{"compound": "atomic B on the Al-terminated Al3Ti(110) surface", "system": "1.4 B atoms/nm², most stable site", "method": "rev-vdW-DF2", "maximum host-atom displacement Δr_max [Å]": 0.39, "host strain energy E_strain [eV]": 0.41}
{"compound": "interstitial O in the subsurface of Si/Ti-terminated Ti5Si3(0001)", "system": "2.1 O atoms/nm², most stable site 2.15 to 4.3 Å deep", "method": "rev-vdW-DF2", "maximum host-atom displacement Δr_max [Å]": 0.07, "host strain energy E_strain [eV]": 0.14}
{"compound": "TS for inward diffusion of N into the stepped Rh(211) surface", "system": "the most weakly bound atom of an adsorbed layer of 5.6 N atoms/nm² (4 per cell), with the others left on the surface, between its most stable site up to 2.15 Å deep and that 2.15 to 4.3 Å deep", "method": "rev-vdW-DF2", "maximum host-atom displacement induced by all N atoms in the cell [Å]": 0.48, "host deformation energy E_def (per cell, all N atoms combined) [eV]": 1.86}
{"compound": "H in-diffusion saddle point at the (111)-oriented Mo surface", "system": "the most weakly bound atom of an adsorbed layer of 15.5 H atoms/nm² (8 per cell), with the others left on the surface, between its most stable site on the surface and that up to 2.15 Å deep", "method": "rev-vdW-DF2", "maximum host-atom displacement induced by all H atoms in the cell [Å]": 0.27, "host deformation energy E_def (per cell, all H atoms combined) [eV]": 0.89}